First-principles data

We ran AM05 on neutral antisite Si on the Pd sublattice in Ti2PdSi2 [C2/m] (vs. pure elements, 30 atoms/cell) (remark: doubtful: it includes the strain energy of another functional's geometry) and found that its formation enthalpy is 1.04 eV.

When the neutral Cr vacancy in CrIr3 [P63/mmc] (supercell size: 24 atoms, chemical potential limit: Ir-rich) is calculated with r2SCAN+rVV10 (remark: doubtful: it includes the strain energy of another functional's geometry), the formation enthalpy is 2.21 eV.

We ran HSE06 on a neutral native Zn interstitial in Sr4PdZn3 [Pmm2] (vs. pure elements, 32 atoms/cell) (remark: doubtful: it includes the strain energy of another functional's geometry) and found that its formation enthalpy is 0.84 eV.

We ran r2SCAN+SOC on the neutral Cu vacancy in Y2CuSe [R-3m] (vs. pure elements, 28 atoms/cell) and found that its formation enthalpy is 0.43 eV.

When a neutral native Al interstitial in In3Al3PAs5 [R3] (vs. pure elements, 24 atoms/cell) is calculated with r2SCAN, the formation enthalpy is 2.91 eV.

When the neutral Se vacancy in a sheet of nickel diselenide (supercell size: 36 atoms, chemical potential limit: Se-rich) is calculated with r2SCAN+SOC (remark: doubtful: it includes the strain energy of another functional's geometry), the formation enthalpy is 0.81 eV.

We ran PET-OMAD-S (machine-learned potential) on the neutral Ru vacancy in SrLaRu2Si2 [P4mm] (vs. pure elements, 24 atoms/cell) and found that its formation enthalpy is 2.18 eV.

When neutral C at an interstitial site in Ta2NbWCo8 [P3m1] (vs. pure elements, 36 atoms/cell) is calculated with HSE06 (remark: doubtful: it includes the strain energy of another functional's geometry), the formation enthalpy is 0.47 eV.